{"compound": "IrO2", "space_group": "P4_2/mnm", "system": "Cl_i, another low-energy configuration, substitutional Cl on the O sublattice with the ejected O left off-lattice, Cl with 3 Ir and 5 O neighbors and 0.38 Å from the closest O site of the perfect crystal", "method": "RPBE on rescaled r2SCAN geometries", "remark": "not checked against measurements", "E − E_ref (no ZPE, ref. = most stable site in r2SCAN, with Cl adjacent to 3 Ir + 2 O and host O moved off-lattice) [eV]": 0.04}
{"compound": "CoSi2", "space_group": "Fm-3m", "system": "O_i, additional low-energy O_i geometry, neighbours Si ×2 and Co ×2, nearest pristine-lattice Si site at 1.33 Å", "method": "PBEsol on rescaled r2SCAN geometries", "remark": "not checked against measurements", "energy relative to r2SCAN's most stable site (O next to 2 Si, host Co displaced off the lattice sites), without zero-point energy [eV]": 0.08}
{"compound": "V2N", "space_group": "P-31m", "system": "interstitial B, another low site, B next to 6 V and 2 N, 1.96 Å from the nearest ideal V site", "method": "r2SCAN", "remark": "not checked against measurements; the lowest interstitial has a host atom off its site, which may take a high barrier to reach", "E − E_ref (no ZPE, ref. = most stable site in r2SCAN, with B adjacent to 6 V + 1 N and host N moved off-lattice) [eV]": 0.15}
{"compound": "Ni3Al", "space_group": "Pm-3m", "system": "interstitial I, another low site, I takes a site of Al and pushes that atom out, I next to 11 Ni, one Al atom moved from its own site to a site of Ni, host Ni displaced off the lattice sites, 0.32 Å from the nearest ideal Al site", "method": "r2SCAN", "remark": "not checked against measurements; run without spin, though r2SCAN would give the crystal moments; the lowest interstitial has a host atom off its site, which may take a high barrier to reach; the small cell strains the interstitial, raising its energy", "relative energy (above r2SCAN's most stable site, which has I next to 12 Ni, one Al atom moved from its own site to a site of Ni, host Ni displaced off the lattice sites; without zero-point energy) [eV]": 0.02}
{"compound": "MoN", "space_group": "Pnma", "system": "interstitial B, another low site, B takes a site of N and pushes that atom out, B next to 6 Mo, host N displaced off the lattice sites, 0.07 Å from the nearest ideal N site", "method": "PBEsol on rescaled r2SCAN geometries", "remark": "not checked against measurements", "energy above the r2SCAN most stable configuration, 1-fold N-coordinated B with host N shifted from its lattice positions, ZPE not included [eV]": -0.20}